Q: What does HSE06+D3(BJ) give for POFCl2 (P21/c) (at 8 GPa) (remark: without LO-TO splitting)?
A: The highest optical phonon frequency at Γ is 1364 cm⁻¹.